Crystal, System, Method, Remark, E_vac − E_CBM(bulk) averaged over both faces [eV]
free-standing (001) slab of tetragonal (P42/nmc) ZrO2 with 6 cation layers, "indexed on a 3.6 × 3.6 × 5.2 Å cell, with 1 × (O replaced by 2 Cl) on each face per 26 Å² cell", r2SCAN+rVV10, not checked against measurements; it may have no barrier to the lower form; only metastable; the k-mesh can miss a band edge, 4.84
a free-standing (101) film of 3 cation layers cut from tetragonal (P42/nmc) HfO2, "indexed on a 3.6 × 3.6 × 5.2 Å cell, with 4 × (O replaced by 2 F) on each face per 45 Å² cell", HSE06 on r2SCAN+rVV10 geometries, not checked against measurements; it may have no barrier to the lower form; only metastable; the k-mesh can miss a band edge, 5.23